Calculated properties

DFT-PBEsol gives the indium aluminum phosphide InAlP<sub>2</sub> (Pmn2<sub>1</sub>, #31) (remark: without LO-TO splitting) a maximum zone-center phonon frequency (no LO-TO splitting) of 425 cm⁻¹. DFT-PBE predicts that zinc-blende SiGe (F-43m, #216) has a cell volume per atom of 22 Å^3/atom.